Be5SiAs2Se4 (#115) by r²SCAN+rVV10 -> E_form -0.72 eV atom⁻¹
Pt2FeSc (212) (#123) by r²SCAN -> E_surf 1.81 J m⁻²
Sn3TeSe2 (#62), temperature: 300 by r²SCAN+rVV10 -> κL along the highest-κ direction at room temperature (r2SCAN, BTE) 1.92 W/(m K), κL (avg., isotopically pure, 300 K, r2SCAN-BTE) 1.11 W/(m K), four-phonon (4ph) share of scattering among the phonons responsible for heat transport at room temperature from the Peierls–Boltzmann equation in r2SCAN 15.1 %, Λ at κ_cum/κL = 0.5 (r2SCAN phonon BTE, 300 K) 13.5 nm, a-axis lattice thermal conductivity at room temperature (r2SCAN, phonon BTE) 0.60 W/(m K), phonon thermal conductivity along b at room temperature from r²SCAN Boltzmann transport calculations 1.92 W/(m K)
Cs4MgBi2 (I4/mcm), (110) surface by r²SCAN -> E_surf 0.08 J m⁻²
Dy4MgAl3B16 (Pmm2) by r²SCAN -> electrical resistivity at 300 K 12.2 μΩ-cm
YbYHf2Si8C3N11 (P1) by r²SCAN -> bulk modulus K 200 GPa
MgHgSi2As4 (I-4), temperature: 300, mass of: Hg, mass: 24.3 by Boltzmann equation in r²SCAN, with Hg's mass set to 24.3 -> average lattice thermal conductivity at room temperature (BTE, r2SCAN) with the atomic mass of one element changed 9.45 W/(m K), largest eigenvalue of κ_lat (r2SCAN, phonon BTE, T = 300 K, one element's mass altered) 10.04 W/(m K), lowest directional κL at room temperature (r2SCAN, phonon BTE, mass of one element altered) 8.27 W/(m K), ratio of maximum to minimum directional lattice thermal conductivity at room temperature from the Boltzmann transport equation with r2SCAN and an altered atomic mass for one element 1.21, κ_lat (avg., isotopically pure, 300 K, r2SCAN-BTE, mass of one element modified) 9.51 W/(m K), average frequency-normalised phonon broadening at room temperature from Boltzmann transport in r2SCAN with a modified mass for one element 0.98 %
Hg3Cs2Sb (#69) by HSE06, intrinsic part, bands filled at 300 K -> HSE06 SHC 219 ħ/e S/cm, HSE06 intrinsic SHC for a spin current polarized along its flow direction 305 ħ/e S/cm
WTa8 (#162) by r²SCAN -> bulk modulus K 212 GPa
GeSiAs2 (R3m) by r²SCAN+D4 -> bulk modulus K 36 GPa
W2TaGeSi5 (#5) by r²SCAN -> magnetic moment 0.00 μ_B/atom
chromia (#167) by harmonic phonons (r²SCAN+U, with PBEsol+U's Born charges) -> lowest q = 0 optical phonon wavenumber at the r2SCAN+U level (negative for an unstable mode) 259 cm⁻¹, r2SCAN+U wavenumber of the highest optical mode at Γ excluding the non-analytical term 678 cm⁻¹, lowest vibrational frequency among modes that double the unit cell (r2SCAN with Hubbard U, negative for an unstable mode) 154 cm⁻¹, lowest phonon frequency ω_min in r2SCAN+U (negative if imaginary, otherwise set to 0) 0 cm⁻¹, maximum phonon frequency ω_max calculated with r²SCAN+U 704 cm⁻¹, ⟨ωph⟩ (r2SCAN+U) 427 cm⁻¹